RhF₆·(CH₃)₂NNH₂ adduct preceding gas-phase protolysis to Rh(CH₃N(CH₃)NH)F₅ and HF, quartet state | ωB97X-D3(BJ) | Rh-F distance (bond that the reaction breaks) 1.91 Å | Rh-F Mayer bond order (bond that the reaction breaks) 0.62 | H-N distance (bond that the reaction breaks) 1.03 Å | H-N Mayer bond order (bond that the reaction breaks) 0.92 | Rh-N distance (bond that the reaction forms) 3.47 Å | Rh-N Mayer bond order (bond that the reaction forms) 0.00